Calculated properties

Q: What does r2SCAN meta-GGA give for tetragonal MnFeCo2 in P4mm, no. 99 (uniaxial [100] strain of -0.5%)?
A: The density of states within about 0.2 eV of the Fermi level is 0.759 states/eV per atom, the mean Fermi velocity is 3.206 10⁵ m/s, the spin polarisation near the Fermi level is -28.26 % and the largest spin moment on one atom is 2.924 μB.

Q: What does MACE-MPA-0 (machine-learned potential) give for monoclinic AlInGa4As6 in Cm, no. 8?
A: The lowest optical phonon at the zone centre (negative if imaginary) is 53.24 cm⁻¹.

Q: What does WC give for Cs4PdNiAs4 in C2/m?
A: The volume is 31.7 Å³ per atom.

Q: What does DFT (PBEsol) give for tetragonal Pb2AlSbO6 in P4/mmm, no. 123?
A: The calculated band gap is 0.99 eV.